Calculated properties

cubic NiAl2 [Fm-3m, cubic]; GGA-PBEsol; lowest zone-center optical phonon frequency (negative if imaginary): 278.9 cm^-1
ST12 Ge, -1.2% uniaxial strain along [110]; GFN1-xTB (tight binding); lowest zone-center optical phonon frequency (negative if imaginary): 52.18 cm^-1
trigonal GeSi3C3Sn [P3m1, trigonal]; PET-OMat-S (machine-learned potential); lowest zone-center optical phonon frequency (negative if imaginary): 63.05 cm^-1
trigonal In2PSb [P3m1, trigonal]; GGA-PBE; lowest zone-center optical phonon frequency (negative if imaginary): 37.90 cm^-1
LiGa2As2 [Cmmm]; PET-OMAD-S (machine-learned potential); lowest zone-center optical phonon frequency (negative if imaginary): -196.9 cm^-1
rhombohedral MgTeO [R3, rhombohedral]; MACE-MPA-0 (machine-learned potential); lowest zone-center optical phonon frequency (negative if imaginary): 30.29 cm^-1
rhombohedral HgZnSSe [R3m, rhombohedral], at 4 GPa; SevenNet-l3i5+D3(BJ) (machine-learned potential); lowest zone-center optical phonon frequency (negative if imaginary): 23.39 cm^-1
Zr3NbTi4Si8 [Pmm2]; MACE-MPA-0 (machine-learned potential); lowest zone-center optical phonon frequency (negative if imaginary): -52.69 cm^-1
rhombohedral Ge2Si3C3Sn2 [R3m, rhombohedral]; SevenNet-0 (machine-learned potential); lowest zone-center optical phonon frequency (negative if imaginary): 23.57 cm^-1
Al4TeSe2S [P3m1], on the lattice of Ga4TeSe2S; PBE+D3(BJ); lowest zone-center optical phonon frequency (negative if imaginary): 28.56 cm^-1
rhombohedral MoS2; PBE+D3(BJ); lowest zone-center optical phonon frequency (negative if imaginary): 286.1 cm^-1
MgI2 [R-3m], -2.4% biaxial strain in the (0001) plane, other dimensions held; vdW-DF; lowest zone-center optical phonon frequency (negative if imaginary): 62.65 cm^-1
Li2Ag2SeTe [P4mm]; GGA-PBEsol; lowest zone-center optical phonon frequency (negative if imaginary): 57.57 cm^-1
SnSiO4 [Cc]; SevenNet-0 (machine-learned potential); lowest zone-center optical phonon frequency (negative if imaginary): 70.55 cm^-1
tetragonal Fe4PtNi3 [P4/mmm, tetragonal]; EAM (force field); lowest zone-center optical phonon frequency (negative if imaginary): 107.0 cm^-1
hexagonal NbB2, -1.2% biaxial strain in the (0001) plane; PET-OMAD-S (machine-learned potential); lowest zone-center optical phonon frequency (negative if imaginary): 400.5 cm^-1